DFT results

amorphous InGaZnO<sub>4</sub> generated with a cooling rate of 270 K/ps, O atom (bonded to 2 In and 1 Ga; 3.25 Å from the defect) at an O vacancy holding two H (charge +2; as one H on metal and a hydroxyl; the missing O was bonded to 2 In and 2 Zn; nearest metals Zn at 1.7 Å, Zn at 1.9 Å, In at 2.9 Å, In at 3.4 Å and Ga at 3.5 Å) / r2SCAN meta-GGA (remark: not checked against measurements; a learned potential made the glass; includes a lasting rearrangement of the glass; without the cell's charged background, about 0.2 eV higher per unit of positive charge; with the core hole its sign may differ) / initial-state O 1s core-level binding energy shift relative to the O average in the defect-free film -0.88 eV / initial-state O 1s core-level binding energy shift relative to the same atom in the defect-free structure -0.07 eV